- Al₆CuRu₃ (space group Amm2, no. 38), V_Al⁰ (site 2 of 6), 30-atom cell: HSE density of states N(E) averaged over approximately E_F ± 0.4 eV 0.272 states/eV per atom